Calculated properties

formula & space group & method & density [g/cm^3] & energy relative to competing phases [meV/atom] & E_coh per atom [eV per atom] & total DOS at the Fermi energy [per eV per atom] \\
\hline
tetragonal AgSn2Te3 & P4/mmm & r²SCAN & 6.84 & 50 & 2.87 & 0.46 \\